First-principles data

LC-ωPBE + transition-state theory with a kT/h prefactor gives a Si dangling bond (backed by three Si, a centre of the Pb family) near the interface of interface between SiO2 and Si(001) in model 2 (1.2 Å into the Si from interface 2, total charge 0, reaction: Si• + H2 → Si-H + H) (remark: one path at one site in one model; the released atom ends up bonded, not free; the same calculation in HSE06 missed its lab check) a log10(kf/s⁻¹) with zero-point energy correction at 125 °C of 4.2, a log10(kf/s⁻¹) with zero-point energy correction at 400 °C of 8.0, a decadic logarithm of the ZPVE-corrected rate constant of the reverse reaction in s⁻¹ at 125 °C of 3.1 and a decadic logarithm of the ZPVE-corrected rate constant of the reverse reaction in s⁻¹ at 400 °C of 7.4.
HSE06 + transition-state theory with a kT/h prefactor gives a regular Si-O bond near the interface of nitrided SiO2 on 4H-SiC(11-20) (0.7 Å into the amorphous SiO2 from interface 1, total charge 0, reaction: Si-O + HF → Si-F + H-O) (remark: one path at one site in one model; an end point may not be fully relaxed; not checked against measurements) a log10(kf/s⁻¹) with zero-point energy correction at 125 °C of -0.3 and a log10(kf/s⁻¹) with zero-point energy correction at 400 °C of 5.3.